DFT results

When Er_Sc in Al7ScN8 in Cm (ordered alloy) is calculated with r2SCAN meta-GGA, the nearest-neighbour Er–N distance, charge state +1 is 2.11 Å and the off-center distance of the Er dopant, charge state +1 is 0.13 Å.